{"compound": "Ta5W4Cu", "space_group": "P4/mmm", "method": "PET-MAD-S 1.6 (machine-learned potential)", "volume [Å³/atom]": 16.5}
{"compound": "MgHfAs2", "space_group": "R3m", "system": "Bi_As center (site 1 of 2), substituted fraction x = 1/32", "method": "r2SCAN+D3(BJ)", "substitution energy [eV]": 1.87}
{"compound": "(11-20) CsCrVCl6 surface", "space_group": "P312", "system": "12.4 Å thick layer", "method": "DFT (r2SCAN)", "mean distance to the nearest neighbour [Å]": 2.469, "distance between the film's outermost nuclei [Å]": 11.91, "shortest distance between two atoms [Å]": 2.250}
{"compound": "AsP", "space_group": "C2/m", "system": "two-dimensional (2D) nanosheet, layer count 1", "method": "rVV10", "mean distance to the nearest neighbour [Å]": 2.335, "height between the outermost atoms [Å]": 1.461, "lattice constant a [Å]": 3.486, "lattice constant b [Å]": 6.014}